MACE-MPA-0 (machine-learned potential) predicts that Cu6YLu [R-3m] has a volume of 17 Å³/atom.
revPBE gives GaScO3 [R3c] a volume of 11 Å³/atom.
SevenNet-0+D3(BJ) (machine-learned potential) predicts that ordered CdSe0.75Te0.25 [P3m1] has a volume of 30 Å³/atom.
SevenNet-0 (machine-learned potential) predicts that NbLi2Se2 [Fmm2] has a volume of 21 Å³/atom.